{"formula": "first TS of Hf-O cleavage (HfO2 cluster model HfF3-OHf(OH)3, etchant HF with H3O⁺, aqueous)", "case": "3 further explicit waters, etchant at 1 mol/L, its parts already together, a path on which the metal first binds the new group; at this point: Hf-F forms", "xc": "B3LYP-D4/C-PCM", "Hf-O bond distance (bond to the leaving group) [Å]": 2.148, "imaginary-mode frequency νi (magnitude) [1/cm]": 126, "length of the forming Hf–F bond [Å]": 2.856, "angle between the forming bond and the leaving-group bond [°]": 78}